r2SCAN run on In4 Mg1 Pd2 Sr1 (space group #38) finished: plasma energy = 4.57 eV, rms Fermi velocity ⟨v_F²⟩^(1/2) = 7.72 ×10⁵ m/s, ρ0 × λ = 19.3 ×10⁻¹⁶ Ω m², plasma frequency along the direction where it is lowest = 4.06 eV, Drude plasma energy (maximum over directions) = 5.06 eV, figure of merit ρλ along the optimal transport axis = 15.9 ×10⁻¹⁶ Ω m²
r2SCAN run on Ag1 Ba1 In2 Zn1 (space group #44) finished: plasma energy = 4.38 eV, rms Fermi velocity ⟨v_F²⟩^(1/2) = 5.53 ×10⁵ m/s, ρ0 × λ = 17.5 ×10⁻¹⁶ Ω m², plasma frequency along the direction where it is lowest = 4.18 eV, Drude plasma energy (maximum over directions) = 4.50 eV, figure of merit ρλ along the optimal transport axis = 15.8 ×10⁻¹⁶ Ω m²